First-principles data

Crystal & Symmetry & System & Method & Remark & Result \\
\hline
a-InGaO (In:Ga = 2:1) & - & 24 Ga atoms, pristine, quenched model 6 & r2SCAN & not checked against measurements; a learned potential made the glass & standard deviation over atoms of the initial-state Ga 1s shift 0.23 eV; lowest initial-state Ga 1s binding-energy shift (relative to their mean) -0.41 eV; highest initial-state Ga 1s binding-energy shift (relative to their mean) 0.52 eV \\
O vacancy with added F near the amorphous ZrO2/amorphous Al2O3 interface & - & 0.1 Å into the a-Al2O3 from interface 1 & r2SCAN & one site in one model; one charge is only metastable; the glass itself may hold the carrier; the defect moves or rebonds away from this site; includes a wider rearrangement of the stack; the same calculation in HSE06 missed its lab check & transition level above valence band of amorphous ZrO2 (+2/+1) -0.15 eV \\
sinoite (Si2N2O) & - & Si-site Sb, net spin moment: 1 μB for charge 0, 0 μB for charge -1 & DD-r²SCAN & such values missed their lab check & vertical emission energy if radiative (electron capture at charge 0) 2.36 eV; vertical photoionization energy (electron release from charge -1) 5.13 eV; vertical emission energy if radiative (hole capture at charge -1) 2.92 eV; vertical photoionization energy (hole release from charge 0) 5.69 eV \\
Ge(001) 2×1 surface without co-adsorbates & - & reaction NH2* → NH* + H* (decomposition of an adsorbed fragment; the group's H moves to a surface Ge atom that is two bonds from its site, and its N atom bonds to a surface Ge atom that is bonded to its site) at neighbouring atoms of two dimers in one row (Ge-NH2 and Ge-H), 2.56 nm² surface cell & r²SCAN+rVV10 & this method missed its lab check on barriers; a spin crossing wasn't calculated; a state with two lone dangling bonds may have a lower, spin-polarized form; may be too high, as neighbouring dimers tilt alike at a saddle & activation barrier 1.95 eV \\
theta-Al2O3 & - & missing O atom, 3-fold Al-coordinated O site, mean distance 1.83 Å, total magnetic moment 1 μB for q = +1 and 0 μB for q = 0, metastable configuration for q = 0 & HSE06 + one-dimensional multiphonon theory & one charge is never the lowest (negative U); other routes probably dominate; such values missed their lab check badly, and real capture can be far faster & direct multiphonon capture cross-section at 300 K (electron capture at charge +1) 4e-17 cm²; direct multiphonon capture cross-section at 150 K (electron capture at charge +1) 2.5e-17 cm²; direct multiphonon capture cross-section at 450 K (electron capture at charge +1) 1.1e-16 cm²; direct multiphonon capture coefficient at 300 K (electron capture at charge +1) 7.5e-10 cm³/s; activation energy of the capture cross-section near 300 K (electron capture at charge +1) 0.05 eV \\
SiMe3Cl adsorbed on AlN(0001), with three F for every four top Al atoms & - & intact molecule, surface coverage 1.00 nm^-2 & r²SCAN+rVV10 & not checked against measurements; the slab has an unscreened polarization field; at best metastable, as a reacted form is lower in r2SCAN+rVV10; a bond of the surface opens & adsorption energy (negative if bound) -1.86 eV \\
cubic ZnSe & - & Zn-site Pt & r²SCAN with HSE06 band edges & - & highest stable charge 1 e \\
formation of Nb(GeH2F)F4 from NbF5 and GeH2 via gas-phase insertion & - & - & r²SCAN-D4//ωB97X-D3(BJ) & the same calculation in ωB97M-V missed its lab check on activation energies & transition-state enthalpy at 298 K (relative to the separated reactants, singlet path, step 2 of 2) -79.5 kJ/mol \\
F_i in a-In-Ga-Zn-O (In:Ga:Zn = 2:1:3) & - & site where it relaxes to a fluoride ion in charge state -1, F coordinated to two Zn atoms at 2.06 and 2.06 Å, E_F at the CBM, relative to ½F2 & HSE06 & a learned potential made the glass; not checked against measurements; one site in one model; includes a lasting rearrangement of the glass & formation energy (charge -1) -3.03 eV \\
excess Na atom in non-crystalline Cu50Zr50 & - & largest-void insertion with ionic relaxation, mean of the per-site values & PBEsol on r²SCAN geometries & not checked against measurements; a learned potential made the glass & solution energy (against bulk Na) 2.00 eV; solution energy at the easiest hop's saddle (against bulk Na) 3.09 eV \\
Ru(acac)3* + H* → Ru(acac)2* + Hacac* on Ru(10-11) & - & Hacac: acetylacetone (enol), acac: acetylacetonate & harmonic transition-state theory on r²SCAN+rVV10//rev-vdW-DF2 & the same calculation in rev-vdW-DF2 missed its lab check on barriers; close to its periodic image, so may depend on the cell's size; the saddle is only one stage's, and another may be higher; the barrier may be far too high, as the path may not begin at the reactant's lowest pose; DFT didn't follow the whole path & log10 of the forward rate constant in s⁻¹ (200 °C, per site at unit coverages) -5.6; log10 of the forward rate constant in s⁻¹ (300 °C, per site at unit coverages) -2.3; log10 of the forward rate constant in s⁻¹ (400 °C, per site at unit coverages) 0.0; log10 of the backward rate constant in s⁻¹ (300 °C, per site at unit coverages) 0.2 \\
p(2×2)-O on Ir(111) at a quarter monolayer in fcc hollows & - & band of the antisymmetric C-H stretch of CH2 bonded to C and Ir (one mode per cell) at the reacting site after the step Pt(MeCp)Me3 → C9H15Pt* + H* (Pt(MeCp)Me3 dissociates at a C-H bond of the ring's methyl), cell area 1.0 nm² & PBEsol & the product may have lower forms & mean length of the stretching bonds 1.102 Å \\
wurtzite GaN & P63mc & pair made of Ga-site Fe and an interstitial Li atom, charge state 0, Cs symmetry & HSE06 at r²SCAN's lattice & - & mean distance from Li to 2 N neighbours (for the defect's Li) 1.887 Å \\
substrate-free ZrO2 film 6 cation layers thick, cut parallel to the (001) plane of the tetragonal P42/nmc crystal & - & indexing cell 3.6 Å × 3.6 Å × 5.2 Å, NH3 uptake of 1 per 26 Å² per side & r²SCAN+rVV10 & not checked against measurements; the film left that phase as it relaxed, and what it became depends on the search & mean bond length of O bound to 4 cations (at the surface) 2.23 Å; mean Bader charge of O bound to 4 cations (at the surface) -1.36 e \\
a bilayer of MoSSe (Se-Mo-S from the bottom) on MoSSe (S-Mo-Se from the bottom) midway between AbA BcB and AbA CaC stacking & - & at +2% biaxial strain, sites lettered from the bottom, anions in capitals & HSE06-D3(BJ) on r²SCAN+rVV10 geometries & not checked against measurements; sensitive to the layer spacing, which this method didn't relax & energy relative to AbA BcB stacking 27.85 meV per unit cell \\
free-standing TiO2 in the rutile structure (P42/mnm, (110) slab, thickness = 6 cation layers) & - & 2x1 cell, bare film, Be-doped at 1 Ti sites with 1 O vacancy, cell area 38 Å², dopants in the 2nd cation layer & PBEsol on r²SCAN+rVV10 geometries & the same calculation in r2SCAN+rVV10 missed its lab check & segregation energy from the film's middle (negative if favorable) 0.245 eV per Be \\
amorphous Ga-Zn oxide (Ga:Zn = 2:1) & - & Ga atom (bonded to 4 O at 1.82 to 1.90 Å) (the 2nd highest in coupling of 4 such), defect-free, quenched sample 7 & r²SCAN with semicore states & such values missed their lab check; a learned potential made the glass & quadrupole coupling C_Q of ⁷¹Ga 17.3 MHz \\
6-atom Co cluster on α-SiO2(101) (cristobalite) with a surface Cl density of 4.9 nm⁻² & - & most stable configuration found, no reaction with the surface & PBEsol & the same calculation in r2SCAN+rVV10 missed its lab check; rests on an intact structure that is metastable against reacting with the surface & energy per atom relative to the bulk metal 2.43 eV; binding energy per atom against free atoms (positive if bound) 3.39 eV \\
Rh(EtCp)(cod) adsorbed on Rh(211) precovered with 7.9 NH per nm² & - & 1.78 nm² cell, cod: 1,5-cyclooctadiene & optB88-vdW//rev-vdW-DF2 & the same calculation in rev-vdW-DF2 missed its lab check on clean surfaces & adsorption energy (negative if bound) -1.16 eV \\
CuCl(110) & - & reaction Cu* + Cl* + PEt3(g) → Cu vacancy + CuCl(PEt3)(g) at a top Cu atom (originally bonded to 3 Cl), 1.60 nm² cell & HSE06-D3(BJ)//r²SCAN+rVV10 & not checked against measurements; the whole slab distorted, so it may not be the real surface & overall reaction energy per atom removed 0.49 eV \\
aqueous-phase scission of the hafnium–oxygen bond in Hf(OH)3-OHf(OH)3 (a molecular model for HfO2) by the F⁻ ion & - & 1 M etchant, 3 more waters treated explicitly, bond from the metal to the incoming group forms first & LC-ωPBE-D3(BJ)/SMD//B3LYP-D4 & this method missed its lab check; the metal has fewer neighbors than in many solids, so may react far more easily than its film; the metal may hold too few waters; ωB97M-V's barriers on metals are below measured ones; forms with a further bridge, which can be much lower, were left out & Gibbs energy barrier at 25 °C (largest rise from the reactants or any minimum reached first) 59.5 kJ/mol; log10 of the Eyring rate per bond in s⁻¹ (25 °C, 1 mol/L of etchant) 2.4 \\
uncovered (100) face of copper & - & Cl atom (in Cl5Si2; bonded to Si; Cl-Si 2.08 Å) of reacted Si2Cl6 (split into Cl5Si2 (on Cu) and Cl (on Cu)), θ = 0.99 nm⁻² & PBEsol ΔSCF on r²SCAN+rVV10 geometries & its lab check passed, but had no case like this; other products may be lower & core-level Cl 2p3/2 binding energy (from the Fermi level, calibrated to one measured line) 199.71 eV \\
O vacancy with extra H near the Ga-terminated GaAs(001)/Al2O3 interface & - & 0.1 Å into the amorphous Al2O3 from interface 1, the upper cation-terminated (001) face of GaAs against Al2O3 & HISS & one site in one model; not checked against measurements & binding energy (positive if bound) relative to a free H atom (charge -1 before and after) 3.25 eV \\
Bi adatom on Pd(111) & - & - & PBEsol & the same calculation in r2SCAN+rVV10 missed its lab check on metal adatoms & adsorption energy from the free atom (negative if bound) -4.701 eV \\
Fe cluster with 6 atoms on Ti(0001) & - & most stable configuration found, no reaction with the surface & PBEsol & the same calculation in r2SCAN+rVV10 missed its lab check; includes a change of the slab's own moment; a larger cell may hold a lower, longer shape; rests on an intact structure that is metastable against reacting with the surface; the program warned about an electronic state; the slab's magnetism may be an artefact; its magnetic state differs between methods & energy to split into adsorbed clusters of 3 and 3 atoms 0.52 eV \\
binding of C6H4O2²⁻ to [Ti(H2O)6]³⁺ in water to give [Ti(C6H4O2)(H2O)4]⁺ and 2 H2O & - & ligand, in any protonation state: catecholate & ωB97M-V/C-PCM//B3LYP-D4 with no outer waters & the same calculation in ωB97M-V/SMD missed its lab check & log10 of the binding constant at 25 °C 57.7 \\
lone gold adatom on the bare (-111) facet of monoclinic-phase HfO2 & - & - & transition-state theory on r²SCAN+rVV10 & this method missed its lab check on barriers & rate per path of hopping in the easiest direction (25 °C) 360000 s⁻¹; rate per path of hopping in the easiest direction (100 °C) 8.2e+06 s⁻¹; rate per path of hopping in the easiest direction (250 °C) 2.9e+08 s⁻¹; rate per path of hopping in the easiest direction (400 °C) 2.1e+09 s⁻¹ \\
splitting of surface-bound MoO2Br2 into adsorbed MoOBr2 and one oxygen adatom on the silicon-terminated (110) face of Mo3Si precovered with 14.8 hydrogen atoms per square nanometer & - & surface cell area 1.35 nm² & rev-vdW-DF2 & the barrier may be too high, as the path starts above the reactants' lowest state; the layer rearranges into a higher form than its reference, and a lower one may exist & Mo-O distance in the transition state (breaking bond) 2.47 Å; magnitude of the transition state's imaginary frequency (rigid slab) 212 cm-1; net Bader charge on the adsorbate in the transition state -2.67 e; zero-point correction to the forward barrier -0.03 eV \\
h-BN & P63/mmc & Al on B's site, net spin 1 μB at charge -1 and 0 μB at charge -2 & r²SCAN + one-dimensional multiphonon theory with HSE06 coupling & one charge is never the lowest (negative U); the repulsion is overstated; such values missed their lab check badly, and real capture can be far faster & direct multiphonon capture cross-section at 300 K (electron capture at charge -1) 1.4e-21 cm² \\
SiH3N(CH3)2 adsorbed on the Si-terminated (111) face of C54-type TiSi2 after preadsorption of 5.9 I atoms per nm² & - & surface cell area 1.36 nm² & rev-vdW-DF2 & an adsorbed state may be short-lived; the layer has a lower arrangement that the search missed & C-N bond length within the adsorbate 1.45 Å; N-Si bond length within the adsorbate 1.72 Å; longest Si-H bond length within the adsorbate 1.54 Å \\
cubic CoSi2 & Fm-3m & random distribution of Sn on the Si sublattice, 12.1 defects per 100 lattice sites, i.e. 18% of the Si sublattice & PBEsol & - & shortest distance from Sn to the nearest Sn 2.77 Å; shortest distance from Sn to the nearest Co 2.38 Å; shortest distance from Sn to the nearest Si 2.66 Å; shortest distance from Co to the nearest Co 2.83 Å; shortest distance from Co to the nearest Si 2.16 Å; shortest distance from Si to the nearest Si 2.46 Å \\
nitrogen substituting for oxygen near the interface of amorphous Al2O3 on amorphous InGaZnO4 & - & 0.6 Å from interface 2 in a-InGaZnO4, coordinated by 1 Al, 1 Ga and 1 In & r2SCAN & one site in one model; includes a wider rearrangement of the stack; not converged with the cell's size; an unsure charge correction; its depth differs with its charge; the same calculation in HSE06 missed its lab check & effective correlation energy U (charge +4) 0.68 eV; effective correlation energy U (charge +3) -0.84 eV \\